Formula	Space group	System	Method	Remark	Result
gas-phase dissociative electron attachment e⁻ + NbF5(SMe2) → NbF4(SMe2) + F⁻	-	-	ωB97M-V//ωB97X-D3(BJ)	not checked against measurements	minimum energy thermochemically required for the reaction at 0 K 1.95 eV
osmium (Os)	P6_3/mmc	self-supporting film (orientation (0001), thickness 1.08 nm), 5 atomic planes, ordered array of 7.7 F adatoms per nm² on the upper surface, at 300 K, current flow in the [11-20] direction	PBEsol + non-self-consistent spin-orbit coupling on rescaled r²SCAN geometries	not checked against measurements	ballistic electrical conductance per unit transverse length 14.1 G₀/nm; ballistic conductance per unit cross-sectional area 1.02 ×10¹⁵ S/m²; ballistic G/A as a fraction of the bulk value 0.902; conductivity relative to bulk at the same constant relaxation time 0.603; fraction of the adsorbate-free film's ballistic conductance along the same lattice direction 0.676